According to DFT-PBEsol, the (001) surface plane of monoclinic PdNi<sub>5</sub> (space group P2/m) (6.1 Å thick film) has a density of states within about 0.2 eV of the Fermi energy of 1.912 states/eV per atom, a spin polarisation near the Fermi level of -83.95 % and a highest spin magnetic moment among all atomic sites of 0.744 μ_B. At the DFT-PBE level, the (010) surface of NbSn2 (space group Fddd) (5.0 Å film) shows a mean distance to the closest neighbouring atom of 2.772 Å, a film thickness measured between the outermost atomic centers of 3.242 Å and a minimum nearest-neighbour distance of 2.548 Å. According to DFT-HSE06, a sheet of In2GaSe3 has a conduction band minimum below the vacuum level of 3.53 eV. According to PET-MAD-S 1.6 (machine-learned potential), Ga4AsP3 (space group P-43m) has a formation energy per atom of -0.49 eV per atom.